Computed values

With SG4, we obtain for a (100)-cut slab of Ta7Mo (roughly 9 Å in thickness, a {110} face of the cubic parent, outermost molybdenum substituted with manganese) a work function Φ of 4.6 eV.